Computed values

* amorphous indium gallium zinc oxide with an atomic ratio of In:Ga:Zn = 2:1:3, O atom (bonded to 1 In and 3 Zn; 2.61 Å from the defect) at an O vacancy holding one H (charge -1; as H on metal; the missing O was bonded to 3 In and 1 Zn; nearest metals In at 2.0 Å, In at 2.1 Å, Zn at 2.4 Å, Zn at 3.2 Å and Zn at 3.2 Å): r²SCAN (remark: not checked against measurements; a learned potential made the glass; it may ionize in a larger cell; metals trap two of the electrons, and in HSE06 such forms are almost never as stable as charge +1; includes a lasting rearrangement of the glass; without the cell's charged background, about 0.2 eV higher per unit of positive charge; with the core hole its sign may differ) initial-state contribution to the O 1s binding energy shift from the average over O atoms in the defect-free film 0.18 eV, initial-state O 1s core-level shift (CLS) from the same atom's binding energy in the pristine structure -0.30 eV
* amorphous indium gallium zinc oxide with an atomic ratio of In:Ga:Zn = 1:1:2, O atom (bonded to 2 Ga and 1 Zn; 3.12 Å from the defect) at interstitial H (charge -1; as H on metal; nearest metals Zn at 1.7 Å, Ga at 1.7 Å, Zn at 2.6 Å, Ga at 3.2 Å and In at 3.3 Å): r²SCAN (remark: not checked against measurements; a learned potential made the glass; usually not the lowest form at this charge; includes a lasting rearrangement of the glass; without the cell's charged background, about 0.2 eV higher per unit of positive charge; with the core hole its sign may differ) initial-state contribution to the O 1s binding energy shift from the average over O atoms in the defect-free film -0.12 eV, initial-state O 1s core-level shift (CLS) from the same atom's binding energy in the pristine structure -0.25 eV
* amorphous oxide of Ga and Zn in the atomic ratio 1:1, O atom (neighbours Ga at 1.83 Å (which has 4 O), Ga at 1.93 Å (4 O), Ga at 1.97 Å (4 O); 2.11 Å from the defect) at an O vacancy (charge +2; the missing O was bonded to 2 Ga and 1 Zn; nearest metals Ga at 1.8 Å, Zn at 2.5 Å, Ga at 2.6 Å, Ga at 2.7 Å and Ga at 3.4 Å): r²SCAN (remark: not checked against measurements; a learned potential made the glass; includes a lasting rearrangement of the glass; without the cell's charged background, about 0.2 eV higher per unit of positive charge; with the core hole its sign may differ) initial-state contribution to the O 1s binding energy shift from the average over O atoms in the defect-free film 1.13 eV, initial-state O 1s core-level shift (CLS) from the same atom's binding energy in the pristine structure 0.82 eV
* amorphous In-Ga-Zn oxide (In:Ga:Zn = 4:1:1), O atom (bonded to 2 In and 1 Zn; 3.60 Å from the defect) at interstitial H (charge -1; as a hydroxyl; nearest metals In at 2.5 Å, In at 2.5 Å, Zn at 2.5 Å, In at 2.8 Å and In at 3.0 Å): r²SCAN (remark: not checked against measurements; a learned potential made the glass; metals trap two of the electrons, and in HSE06 such forms are almost never as stable as charge +1; includes a lasting rearrangement of the glass; without the cell's charged background, about 0.2 eV higher per unit of positive charge; with the core hole its sign may differ) initial-state contribution to the O 1s binding energy shift from the average over O atoms in the defect-free film -0.27 eV, initial-state O 1s core-level shift (CLS) from the same atom's binding energy in the pristine structure 0.04 eV
* amorphous In-Zn oxide (In:Zn = 1:3), O atom (bonded to 1 In and 4 Zn; 3.24 Å from the defect) at an O vacancy with one H 2.4 Å away (charge -1; as H on metal; the missing O was bonded to 1 In and 3 Zn; the metals nearest to the vacant site are In at 1.7 Å, Zn at 1.8 Å, Zn at 2.0 Å, Zn at 2.3 Å and In at 3.3 Å): r²SCAN (remark: not checked against measurements; a learned potential made the glass; it may ionize in a larger cell; metals trap two of the electrons, and in HSE06 such forms are almost never as stable as charge +1; without the cell's charged background, about 0.2 eV higher per unit of positive charge; with the core hole its sign may differ) initial-state contribution to the O 1s binding energy shift from the average over O atoms in the defect-free film 0.17 eV, initial-state O 1s core-level shift (CLS) from the same atom's binding energy in the pristine structure 0.02 eV
* amorphous Ga-Zn oxide (Ga:Zn = 2:1), O atom (bonded to 2 Ga and 1 Zn; 3.41 Å from the defect) at interstitial H (charge -1; as H on metal; nearest metals Zn at 1.7 Å, Zn at 1.7 Å, Ga at 2.5 Å, Ga at 3.1 Å and Ga at 3.3 Å): r²SCAN (remark: not checked against measurements; a learned potential made the glass; usually not the lowest form at this charge; includes a lasting rearrangement of the glass; without the cell's charged background, about 0.2 eV higher per unit of positive charge; with the core hole its sign may differ) initial-state contribution to the O 1s binding energy shift from the average over O atoms in the defect-free film -0.19 eV, initial-state O 1s core-level shift (CLS) from the same atom's binding energy in the pristine structure -0.05 eV
* amorphous oxide of In and Zn in the atomic ratio 5:1, O atom (bonded to 4 In; 2.68 Å from the defect) at an O vacancy holding one H (charge +1; as H on metal; the missing O was bonded to 4 In; nearest metals In at 2.1 Å, In at 2.2 Å, In at 2.2 Å, In at 2.4 Å and In at 3.8 Å): r²SCAN (remark: not checked against measurements; a learned potential made the glass; includes a lasting rearrangement of the glass; without the cell's charged background, about 0.2 eV higher per unit of positive charge; with the core hole its sign may differ) initial-state contribution to the O 1s binding energy shift from the average over O atoms in the defect-free film 0.06 eV, initial-state O 1s core-level shift (CLS) from the same atom's binding energy in the pristine structure 0.07 eV
* amorphous oxide of In and Ga in the atomic ratio 2:1, O atom (bonded to 2 In and 1 Ga; 3.48 Å from the defect) at interstitial H (charge +1; as a hydroxyl; nearest metals In at 2.6 Å, In at 2.8 Å, In at 2.8 Å, Ga at 3.3 Å and In at 3.6 Å): r²SCAN (remark: not checked against measurements; a learned potential made the glass; without the cell's charged background, about 0.2 eV higher per unit of positive charge; with the core hole its sign may differ) initial-state contribution to the O 1s binding energy shift from the average over O atoms in the defect-free film 0.17 eV, initial-state O 1s core-level shift (CLS) from the same atom's binding energy in the pristine structure -0.09 eV
* amorphous oxide of In and Ga in the atomic ratio 1:1, O atom (bonded to 2 In and 1 Ga; 2.67 Å from the defect) at an O vacancy holding two H (charge +2; as one H on metal and a hydroxyl; the missing O was bonded to 3 In and 1 Ga; nearest metals In at 2.0 Å, In at 2.2 Å, Ga at 2.4 Å, In at 2.8 Å and In at 3.8 Å): r²SCAN (remark: not checked against measurements; a learned potential made the glass; without the cell's charged background, about 0.2 eV higher per unit of positive charge; with the core hole its sign may differ) initial-state contribution to the O 1s binding energy shift from the average over O atoms in the defect-free film 0.21 eV, initial-state O 1s core-level shift (CLS) from the same atom's binding energy in the pristine structure 0.02 eV
* amorphous oxide of In and Ga in the atomic ratio 1:2, O atom (bonded to 1 In and 2 Ga; 2.87 Å from the defect) at interstitial H (charge -1; as H on metal; nearest metals Ga at 1.5 Å, In at 2.7 Å, Ga at 2.8 Å, Ga at 3.5 Å and Ga at 3.6 Å): r²SCAN (remark: not checked against measurements; a learned potential made the glass; usually not the lowest form at this charge; includes a lasting rearrangement of the glass; without the cell's charged background, about 0.2 eV higher per unit of positive charge; with the core hole its sign may differ) initial-state contribution to the O 1s binding energy shift from the average over O atoms in the defect-free film -0.18 eV, initial-state O 1s core-level shift (CLS) from the same atom's binding energy in the pristine structure -0.21 eV
* amorphous oxide of Ga and Zn in the atomic ratio 1:2, O atom (bonded to 1 Ga and 2 Zn; 2.88 Å from the defect) at interstitial H (charge -1; as a hydroxyl; nearest metals Ga at 2.4 Å, Ga at 2.6 Å, Zn at 2.6 Å, Zn at 2.8 Å and Zn at 3.0 Å): r²SCAN (remark: not checked against measurements; a learned potential made the glass; metals trap two of the electrons, and in HSE06 such forms are almost never as stable as charge +1; without the cell's charged background, about 0.2 eV higher per unit of positive charge; with the core hole its sign may differ) initial-state contribution to the O 1s binding energy shift from the average over O atoms in the defect-free film -0.19 eV, initial-state O 1s core-level shift (CLS) from the same atom's binding energy in the pristine structure 0.04 eV
* amorphous oxide of In and Zn in the atomic ratio 1:5, O atom (neighbours Zn at 1.87 Å (which has 4 O), Zn at 1.89 Å (4 O), In at 2.02 Å (6 O); 2.35 Å from the defect) at an O vacancy holding two H (charge 0; as two H on metals; the missing O was bonded to 2 In and 2 Zn; nearest metals Zn at 2.1 Å, Zn at 2.1 Å, In at 2.2 Å, In at 2.8 Å and Zn at 3.2 Å): r²SCAN (remark: not checked against measurements; a learned potential made the glass; with the core hole its sign may differ) initial-state contribution to the O 1s binding energy shift from the average over O atoms in the defect-free film -0.89 eV, initial-state O 1s core-level shift (CLS) from the same atom's binding energy in the pristine structure -0.48 eV
* amorphous oxide of In and Zn in the atomic ratio 2:1, O atom (bonded to 3 In and 1 Zn; 3.81 Å from the defect) at two interstitial H from a split H2 (charge 0; as one H on metal and a hydroxyl; the metals nearest to either H are Zn at 1.6 Å, Zn at 1.7 Å, In at 2.6 Å, Zn at 2.6 Å and In at 2.6 Å): r²SCAN (remark: not checked against measurements; a learned potential made the glass; with the core hole its sign may differ) initial-state contribution to the O 1s binding energy shift from the average over O atoms in the defect-free film 0.46 eV, initial-state O 1s core-level shift (CLS) from the same atom's binding energy in the pristine structure -0.03 eV
* amorphous oxide of In and Ga in the atomic ratio 3:1, O atom (bonded to 3 In; 2.82 Å from the defect) at interstitial H (charge -1; as a hydroxyl; nearest metals In at 2.5 Å, In at 2.5 Å, In at 2.6 Å, In at 2.8 Å and In at 3.2 Å): r²SCAN (remark: not checked against measurements; a learned potential made the glass; metals trap two of the electrons, and in HSE06 such forms are almost never as stable as charge +1; includes a lasting rearrangement of the glass; without the cell's charged background, about 0.2 eV higher per unit of positive charge; with the core hole its sign may differ) initial-state contribution to the O 1s binding energy shift from the average over O atoms in the defect-free film -0.51 eV, initial-state O 1s core-level shift (CLS) from the same atom's binding energy in the pristine structure -0.06 eV
* amorphous oxide of In and Ga in the atomic ratio 1:5, O atom (of a hydroxyl; neighbours Ga at 1.93 Å (which has 4 O), Ga at 2.03 Å (5 O), In at 2.46 Å (6 O); H at 0.997 Å; 1.0 Å from the defect) at interstitial H (charge +1; as a hydroxyl; nearest metals Ga at 2.5 Å, In at 2.6 Å, Ga at 2.6 Å, Ga at 2.7 Å and In at 2.8 Å): r²SCAN (remark: not checked against measurements; a learned potential made the glass; without the cell's charged background, about 0.2 eV higher per unit of positive charge; with the core hole its sign may differ) initial-state contribution to the O 1s binding energy shift from the average over O atoms in the defect-free film 1.43 eV, initial-state O 1s core-level shift (CLS) from the same atom's binding energy in the pristine structure 1.64 eV
* amorphous indium gallium zinc oxide with an atomic ratio of In:Ga:Zn = 2:3:1, O atom (bonded to 3 In and 1 Ga; 2.72 Å from the defect) at interstitial H (charge +1; as a hydroxyl; nearest metals Ga at 2.5 Å, Zn at 2.6 Å, Zn at 2.8 Å, In at 2.9 Å and In at 2.9 Å): r²SCAN (remark: not checked against measurements; a learned potential made the glass; without the cell's charged background, about 0.2 eV higher per unit of positive charge; with the core hole its sign may differ) initial-state contribution to the O 1s binding energy shift from the average over O atoms in the defect-free film 0.07 eV, initial-state O 1s core-level shift (CLS) from the same atom's binding energy in the pristine structure 0.09 eV